First-principles data

Compound; System; Method; Remark; Result
reaction Rh(EtCp)(chd)* → Rh(chd)* + (EtCp)* on Rh(211); chd: 1,3-cyclohexadiene; optB88-vdW//rev-vdW-DF2; this method puts whole depositions too far uphill; reaction energy (each species adsorbed separately) -1.65 eV
the reaction MoF3* → MoF2* + F* on Mo(321); -; r2SCAN+rVV10//rev-vdW-DF2; this method puts whole depositions too far uphill; reaction energy (each species adsorbed separately) -0.73 eV
reaction Rh(acac)2* → Rh(CH3C(O)CC(CH3)O)(acac)* + H* on Al/Rh-terminated RhAl(110); acac: acetylacetonate; RPBE//rev-vdW-DF2; this method puts whole depositions too far uphill; reaction energy (each species adsorbed separately) -1.10 eV
amorphous SiO2 surface bearing 4.1 OH groups per nm²; "reaction [C2H3O2]* + Hf(NMe2)4 → NMe2* + [C2H3O2]Hf(NMe2)3 (Hf(NMe2)4 = tetrakis(dimethylamido)hafnium) at a full inhibitor layer of acetic acid (bound by AcOH + OH* → C2H3O2* + H2O; 3.4 per nm²), less one molecule per cell,, simulation cell cross-section 1.45 nm²"; optB88-vdW//r2SCAN+rVV10; "not checked against measurements; one patch of a glass that a learned potential made; the slab has a lower form"; "reaction energy (from the separated reactants to the adsorbed products) -1.77 eV; reaction energy (from the separated reactants to the separated products) -0.58 eV"
the reaction AlH2(Cp)* → AlH(Cp)* + H* on Al-terminated Al3Ti(110); -; r2SCAN+rVV10//rev-vdW-DF2; this method puts whole depositions too far uphill; reaction energy (each species adsorbed separately) 0.14 eV
otherwise H-covered Ge(001)-2×1, strained by −1.5% in its plane; "reaction Cl* + H* → HCl(g) (recombinative desorption; both atoms leave one Ge atom) with both atoms from the first of two neighbouring top atoms that aren't dimerised (GeH-Cl and GeH-H), 2.48 nm² cell"; rev-vdW-DF2//r2SCAN+rVV10; not checked against measurements; "reaction energy (to the separated products) 1.15 eV; reaction energy (to the adsorbed products, before desorption) 0.97 eV; desorption energy of the gaseous product 0.18 eV"
the reaction CH3C(CH)NCHC* → CH3C(CH)N* + CHC* on Si-terminated CoSi2(111); -; rev-vdW-DF2; not checked against measurements; reaction energy (each species adsorbed separately) 0.23 eV
SiFI(a) → SiF(a) + I(a) on the Si-terminated (112) face of the tetragonal polymorph of WSi2; -; r2SCAN+rVV10//rev-vdW-DF2; "not checked against measurements; the surface itself rearranges"; reaction energy (each species adsorbed separately) -0.26 eV
reaction Ni(iPr-amd)* → Ni* + iPr-amd* on Al/Ni-terminated NiAl(110); iPr-amd: N,N'-diisopropylacetamidinate; optB88-vdW//rev-vdW-DF2; this method puts whole depositions too far uphill; reaction energy (each species adsorbed separately) 0.26 eV
the reaction MoCl4* + Si* → MoCl3* + SiCl* on Si-terminated tetragonal MoSi2(112); -; optB88-vdW//rev-vdW-DF2; "this method puts whole depositions too far uphill; the surface itself rearranges"; reaction energy (each species adsorbed separately) -1.38 eV
the reaction AlHBr* → AlH* + Br* on Al-terminated γ-TiAl(110); -; optB88-vdW//rev-vdW-DF2; this method puts whole depositions too far uphill; reaction energy (each species adsorbed separately) 0.13 eV
amorphous phosphosilicate with a 1:8 phosphorus-to-silicon atom ratio (represented by Si32P4O74); reaction Si-O + HCl → Si-Cl + H-O of one molecule with one Si-O bond, for one representative 1.62 Å Si–O bond, attacked Si coordinated by 4 O, leaving O by 2 Si, Si–O–Si angle 141°; PBE0-D3(BJ) on r2SCAN+rVV10 geometries; "the same calculation in r2SCAN+rVV10 missed its lab check on reaction energies; the glass is a bond-switching model; other bonds change too"; reaction energy (from the free gas and the empty glass, negative if favourable) 1.06 eV